Calculated properties

| Formula | Space group | Case | Method | Remark | Result |
|---|---|---|---|---|---|
| 2H-MoS<sub>2</sub> | No. 194 | oxygen substitutional on sulfur paired with a niobium substitutional on molybdenum, 2H polytype, at the measured lattice, charge -1, Cs symmetry, local vibrational mode: the highest of 4 | DFT (r2SCAN) | - | mode frequency (harmonic) 550 cm^-1; harmonic vibrational frequency with ¹⁸O substituted for ¹⁶O at the defect O atom 524 cm^-1 |
| Ru(0001) (clean) | - | band of the in-plane vibration of H bonded to three Ru (mixed with the up-and-down vibration of H bonded to three Ru; the highest in wavenumber of 3 such; one mode per cell) at the reacting site after the step SiH2Cl* → SiH2* + Cl* (earlier: SiH2Cl2 dissociates at its bond to Cl), supercell cross-section 1.0 nm² | rev-vdW-DF2 | such values missed their lab check in r2SCAN+rVV10; two H had left the Si atom beforehand, which the equation doesn't show; the product may have lower forms | harmonic normal-mode frequency 895 cm^-1 |
| β-Si<sub>3</sub>N<sub>4</sub>(0001) covered with NH<sub>2</sub> (6.0 nm⁻²) and NH (6.0 nm⁻²) | - | band of the antisymmetric N-H stretch of weakly hydrogen-bonded NH2 bonded to Si (6 modes per cell) at the reacting site before the step N-H* + HfBr4 → N-HfBr3* + HBr, supercell cross-section 1.5 nm² | rev-vdW-DF2 | such values missed their lab check in r2SCAN+rVV10 | intensity-weighted band center in the harmonic approximation 3491 cm^-1 |
| wurtzite GaN | - | scandium substitutional on gallium paired with a boron substitutional on gallium, charge 0, Cs symmetry, local vibrational mode: the 2nd highest of 6 | RPBE at r2SCAN's lattice | may lie within the host's longitudinal optical band | mode frequency (harmonic) 771 cm^-1 |
| HfO<sub>2</sub>(001) (monoclinic, hydroxylated, 7.6 bridging OH/nm²) | - | band of the O-H stretch of hydrogen-bonded OH bonded to two Hf (the highest in wavenumber of 3 such; one mode per cell) at the reacting site before the step O-H* + (O)2HfCl2* → (O)3HfCl* + HCl (earlier: HfCl4 binds at O-H and loses Cl as HCl, then the grafted group loses Cl as HCl to another O-H; one surface proton had also moved), supercell cross-section 1.1 nm² | rev-vdW-DF2 | such values missed their lab check in r2SCAN+rVV10 | harmonic normal-mode frequency 3167 cm^-1 |
| hydroxylated (0001) surface of α-Al<sub>2</sub>O<sub>3</sub> at a bridging OH coverage of 15.3 nm⁻² | - | band of the bend of OH bonded to two Al (the 6th highest in wavenumber of 7 such; 3 modes per cell) at the reacting site before the step O-H* + (O)2MoF4* → (O)3MoF3* + HF (earlier: MoF6 binds at O-H and loses F as HF, then the grafted group loses F as HF to another O-H), supercell cross-section 1.4 nm² | DFT (PBEsol) | such values missed their lab check in r2SCAN+rVV10; less sure, as it couples to atoms that were held | intensity-weighted band center in the harmonic approximation 658 cm^-1 |
| Al(111) (clean) | - | gain peak (mostly the antisymmetric C-H stretch of CH3 bonded to N; the lower in wavenumber of 2 such) in the infrared difference spectrum (after less before, reacting groups only, field normal to the surface, 20 cm-1 line width) of the step SiMe3* → SiMe2* + Me* (earlier: SiMe3(NMe2) dissociates at its bond to NMe2), supercell cross-section 1.1 nm² | r2SCAN+rVV10 | such values missed their lab check in r2SCAN+rVV10; the product may have lower forms | harmonic normal-mode frequency 3032 cm^-1 |
| amorphous SiO<sub>2</sub> surface with 4.1 OH groups per nm² | - | band of the antisymmetric deformation of CH3 bonded to C (3 modes per cell) at the reacting site before the step O-H* + (O)2Hf(NEtMe)2* → (O)3Hf(NEtMe)* + HNEtMe (earlier: Hf(NEtMe)4 binds at O-H and loses NEtMe as HNEtMe, then the grafted group loses NEtMe as HNEtMe to another O-H), supercell cross-section 1.5 nm² | rev-vdW-DF2 | such values missed their lab check in r2SCAN+rVV10; one small patch, and a learned potential made the glass | intensity-weighted band center in the harmonic approximation 1442 cm^-1 |
| AlN(10-10) with all Al on-top sites singly occupied by OH and all N on-top sites by H | - | loss peak (mostly the O-H stretch of weakly hydrogen-bonded OH bonded to Al) in the infrared difference spectrum (after less before, reacting groups only, field normal to the surface, 20 cm-1 line width) of the step O-H* + HfCl4 → O-HfCl3* + HCl, supercell cross-section 0.9 nm² | r2SCAN+rVV10 | the product may have lower forms | harmonic normal-mode frequency 3751 cm^-1 |
| otherwise H-covered Si(110) | - | gain peak (mostly the antisymmetric stretch of H bonded to B and Ge) in the infrared difference spectrum (after less before, reacting groups only, field normal to the surface, 20 cm-1 line width) of the step B2H6(g) → BH3* + BH3(g) (at two bonded surface atoms (bare Ge and bare Ge)), 1.3 nm² cell | r2SCAN+rVV10 | the product may have lower forms | harmonic normal-mode frequency 1389 cm^-1 |
| ordered Hf<sub>0.5</sub>Zr<sub>0.5</sub>O<sub>2</sub> | No. 7 | silicon substitutional on hafnium paired with a carbon substitutional on oxygen, polar orthorhombic phase, Hf and Zr in alternate (001) planes, charge +2, at a 4-fold site of O, C1 symmetry, local vibrational mode: the highest of 3 | HSE06 at r2SCAN's lattice | its lab check passed, but had no case like this | mode frequency (harmonic) 1025 cm^-1 |
| zinc-blende ZnSe | F-43m | Al on Zn's site next to a vacancy of Zn, charge -1, Cs symmetry, local vibrational mode: the 2nd highest of 3, mainly a stretch of Se-Al | HSE06 at r2SCAN's lattice | - | harmonic frequency calculated in the 64-atom host supercell with one k-point 344 cm^-1 |
| BN | No. 216 | hydrogen interstitial paired with a sulfur substitutional on nitrogen, charge 0, C3v symmetry, local vibrational mode: the highest of 2, mainly a stretch of B-H | HSE06 at r2SCAN's lattice | - | mode frequency (harmonic) 2973 cm^-1 |
| zinc-blende GaP | No. 216 | silicon substitutional on gallium paired with a cadmium substitutional on gallium, charge 0, Cs symmetry, local vibrational mode: the highest of 3, mainly a stretch of P-Si | DFT (r2SCAN) | - | mode frequency (harmonic) 478 cm^-1; harmonic frequency calculated in the 64-atom host supercell with one k-point 476 cm^-1; harmonic wavenumber for ²⁸Si → ³⁰Si isotopic substitution at the Si atom of the defect 469 cm^-1 |
| amorphous InGaZnO<sub>4</sub> surface with 6.9 OH groups per nm² | - | band of the bend of OH bonded to Ga (the lower in wavenumber of 2 such; one mode per cell) at the reacting site before the step O-H* + O-AlMe2* → (O)2AlMe* + CH4 (earlier: AlMe3 monomer binds at O-H and loses Me as CH4), supercell cross-section 1.2 nm² | DFT (PBEsol) | such values missed their lab check in r2SCAN+rVV10; one small patch, and a learned potential made the glass | harmonic normal-mode frequency 847 cm^-1 |
| 4H-SiC | P63mc | Mg on Si's site next to interstitial O, 4H polytype, charge +1, Cs symmetry, local vibrational mode: the only one, mainly a stretch of C-O | DFT (r2SCAN) | - | mode frequency (harmonic) 1256 cm^-1; harmonic vibrational frequency with ¹⁸O substituted for ¹⁶O at the defect O atom 1229 cm^-1; harmonic frequency with ¹³C replacing one ¹²C atom 1.33 Å from the defect's O 1229 cm^-1 |
| Ir(111) (clean) | - | band of the C-H stretch of CH3 bonded to N (the lower in wavenumber of 2 such; 2 modes per cell) at the reacting site before the step SiMe3* → SiMe2* + Me* (earlier: SiMe3(NMe2) dissociates at its bond to NMe2), supercell cross-section 1.0 nm² | rev-vdW-DF2 | such values missed their lab check in r2SCAN+rVV10 | intensity-weighted band center in the harmonic approximation 2767 cm^-1 |
| ZnTe | No. 216 | vacancy on the tellurium sublattice paired with a nitrogen substitutional on tellurium, charge +1, Cs symmetry, local vibrational mode: the 2nd highest of 6 found about its light atoms | PBEsol at r2SCAN's lattice | the structure may be metastable in r2SCAN; further local modes may be missing | harmonic frequency calculated in the 64-atom host supercell with one k-point 504 cm^-1 |
| Co(0001) (clean) | - | band of the bend of CH bonded to two C and Co (the 3rd highest in wavenumber of 3 such; 2 modes per cell) at the reacting site after the step aniline → NHPh* + H* (aniline dissociates at a bond to H), supercell cross-section 0.8 nm² | DFT (PBEsol) | such values missed their lab check in r2SCAN+rVV10; the product may have lower forms | intensity-weighted band center in the harmonic approximation 723 cm^-1 |
| zinc-blende InP | F-43m | Be on In's site next to Si on In's site, charge 0, Cs symmetry, local vibrational mode: the 2nd highest of 12 found about its light atoms | RPBE at r2SCAN's lattice | further local modes may be missing; the cell may be too small | harmonic frequency calculated in the 64-atom host supercell with one k-point 461 cm^-1 |
| baddeleyite (ZrO<sub>2</sub>) | - | gallium substitutional on zirconium paired with a carbon substitutional on oxygen, charge +1, at a 3-fold site of O, C1 symmetry, local vibrational mode: the 2nd highest of 2, an asymmetric O-C-O stretch | DFT (r2SCAN) | its lab check passed, but had no case like this; the structure may be metastable in r2SCAN | mode frequency (harmonic) 882 cm^-1; harmonic vibrational wavenumber after ¹²C → ¹³C isotopic substitution of the defect's C 864 cm^-1; ω<sub>harm</sub> (¹⁶O→¹⁸O, one O at 1.43 Å from defect C) 868 cm^-1 |
| C-type Y<sub>2</sub>O<sub>3</sub> | - | silicon substitutional on yttrium, charge +2, C1 but nearly C2 symmetry, local vibrational mode: the highest of 4, mainly a stretch of O-Si | HSE06 at r2SCAN's lattice | its lab check passed, but had no case like this | mode frequency (harmonic) 802 cm^-1 |
| Rh(111) (clean) | - | band of the up-and-down vibration of H bonded to three Rh (one mode per cell) at the reacting site before the step OMe* + H* → MeOH (earlier: MeOH dissociates at a bond to H), supercell cross-section 1.0 nm² | DFT (PBEsol) | such values missed their lab check in r2SCAN+rVV10 | harmonic normal-mode frequency 1149 cm^-1 |
| bare Mo(110) | - | band of the C-H stretch of CH3 bonded to C (the higher in wavenumber of 2 such; one mode per cell) at the reacting site before the step Et* → CH2=CH2* + H* (earlier: Et is adsorbed alone), 1.1 nm² cell | DFT (PBEsol) | such values missed their lab check in r2SCAN+rVV10 | harmonic normal-mode frequency 2978 cm^-1 |